According to LAK on r2SCAN geometries, an O atom (bonded to 1 In and 2 Ga; 3.93 Å from the defect) at an O vacancy holding two H (charge 0; as two H on metals; the missing O was bonded to 1 In and 2 Ga; nearest metals Ga at 1.6 Å, Ga at 2.1 Å, In at 2.4 Å, Ga at 3.2 Å and Ga at 3.6 Å) in amorphous oxide of In and Ga in the atomic ratio 1:5 (remark: such values missed their lab check; a learned potential made the glass) has a ¹⁷O quadrupole coupling constant (C_Q) of 4.89 MHz.
According to HSE06 on r2SCAN geometries, an O atom (bonded to 3 In and 1 Ga; 3.29 Å from the defect) at interstitial H (charge +1; as a hydroxyl; nearest metals In at 2.5 Å, In at 2.6 Å, Ga at 2.9 Å, In at 3.2 Å and In at 3.5 Å) in a-InGaZnO$_{4}$ at a low density of 5.53 g/cm³ (remark: such values missed their lab check; a learned potential made the glass) has a ¹⁷O quadrupole coupling constant (C_Q) of 3.11 MHz.
According to LAK on r2SCAN geometries, an O atom (bonded to 2 Ga and 1 Zn; 3.16 Å from the defect) at interstitial H (charge -1; as H on metal; nearest metals Ga at 1.7 Å, Zn at 1.7 Å, Ga at 3.0 Å, Ga at 3.1 Å and Ga at 3.2 Å) in amorphous oxide of Ga and Zn in the atomic ratio 5:1 (remark: such values missed their lab check; a learned potential made the glass; usually not the lowest form at this charge; includes a lasting rearrangement of the glass) has a ¹⁷O quadrupole coupling constant (C_Q) of 5.97 MHz.
According to LAK on r2SCAN geometries, an O atom (bonded to 3 Ga; 2.71 Å from the defect) at interstitial H (charge -1; as H on metal; nearest metals Zn at 1.7 Å, Zn at 1.7 Å, Ga at 3.1 Å, Ga at 3.2 Å and Ga at 3.4 Å) in amorphous Ga-Zn oxide (Ga:Zn = 1:1) (remark: such values missed their lab check; a learned potential made the glass; usually not the lowest form at this charge) has a ¹⁷O quadrupole coupling constant (C_Q) of 4.97 MHz.
At the r²SCAN level, an O atom (bonded to 3 In and 1 Ga at 2.03 to 2.18 Å) in amorphous In-Ga oxide (In:Ga = 2:1) (defect-free, quenched sample 5) (remark: such values missed their lab check; a learned potential made the glass) shows a ¹⁷O quadrupole coupling constant (C_Q) of -2.01 MHz and a quadrupole asymmetry parameter η of 0.59.
At the r²SCAN level, an O atom (bonded to 2 Ga and 1 Zn; 2.20 Å from the defect) at interstitial H (charge -1; as a hydroxyl; nearest metals Ga at 2.4 Å, Zn at 2.7 Å, Ga at 2.7 Å, Ga at 3.0 Å and Zn at 3.1 Å) in amorphous Ga-Zn oxide (Ga:Zn = 2:1) (remark: such values missed their lab check; a learned potential made the glass; metals trap two of the electrons) shows a ¹⁷O quadrupole coupling constant (C_Q) of 5.03 MHz and a quadrupole asymmetry parameter η of 0.68.
At the LAK on r2SCAN geometries level, an O atom (bonded to 3 Ga; 3.16 Å from the defect) at an O vacancy with two H 3.5 and 4.1 Å away (charge 0; as two H on metals; the missing O was bonded to 1 In and 2 Ga; the metals nearest to the vacant site are Ga at 2.0 Å, In at 2.0 Å, Ga at 2.3 Å, In at 3.0 Å and In at 3.5 Å) in amorphous In-Ga oxide (In:Ga = 1:2) (remark: such values missed their lab check; a learned potential made the glass) shows a ¹⁷O quadrupole coupling constant (C_Q) of 3.50 MHz.
At the r²SCAN level, an O atom (bonded to 2 In and 1 Ga; to 2 In and 2 Ga without the defect; 2.33 Å from the defect) at an O vacancy (charge +2; the missing O was bonded to 1 In, 2 Ga and 1 Zn; nearest metals Ga at 1.9 Å, Zn at 2.2 Å, In at 2.3 Å, Ga at 2.4 Å and Ga at 3.5 Å) in amorphous phase of In-Ga-Zn-O with 1:4:1 cation stoichiometry (remark: such values missed their lab check; a learned potential made the glass; includes a lasting rearrangement of the glass) shows a ¹⁷O quadrupole coupling constant (C_Q) of 3.13 MHz and a quadrupole asymmetry parameter η of 0.86.
At the HSE06 on r2SCAN geometries level, an O atom (bonded to 2 In, 1 Ga and 1 Zn; to 1 In, 1 Ga and 1 Zn without the defect; 3.40 Å from the defect) at an O vacancy with one H 2.9 Å away (charge -1; as H on metal; the missing O was bonded to 2 In and 2 Ga; the metals nearest to the vacant site are Zn at 0.9 Å, In at 2.2 Å, In at 2.4 Å, Ga at 2.6 Å and Zn at 3.4 Å) in amorphous phase of In-Ga-Zn-O with 2:3:1 cation stoichiometry (remark: such values missed their lab check; a learned potential made the glass; metals trap two of the electrons, and in HSE06 such forms are almost never as stable as charge +1) shows a ¹⁷O quadrupole coupling constant (C_Q) of 3.56 MHz.
According to r²SCAN, an O atom (bonded to 5 In; to 4 In without the defect; 2.58 Å from the defect) at interstitial H (charge -1; as H on metal; nearest metals In at 2.0 Å, In at 2.1 Å, In at 2.8 Å, In at 3.0 Å and Zn at 3.0 Å) in amorphous In-Zn oxide (In:Zn = 2:1) (remark: such values missed their lab check; a learned potential made the glass; usually not the lowest form at this charge; includes a lasting rearrangement of the glass) has a ¹⁷O quadrupole coupling constant (C_Q) of 1.07 MHz and a quadrupole asymmetry parameter η of 0.39.